First-principles data

Compound; Symmetry; Case; Functional; Result
monoclinic ordered Sn0.25Si0.25Ge0.5; Pm; -1% strain applied along the [010] axis; DFT-PBEsol; "electronic density of states near the Fermi level (within about 0.2 eV) 0.045 states/eV per atom; strain energy 0.725 meV atom⁻¹; applied uniaxial stress (σ > 0 for tension) -0.982 GPa"
VW2MoSi8; Cmmm; -; DFT-PBEsol; intrinsic resistivity at 300 K 23.5 micro-ohm cm